DFT results

With r²SCAN+rVV10, we obtain for Sb(Cd) in zinc-blende CdTe a minimum Sb–Te interatomic distance in charge state 0 of 2.93 Å and a displacement of Sb from the lattice site in charge state 0 of 0.96 Å.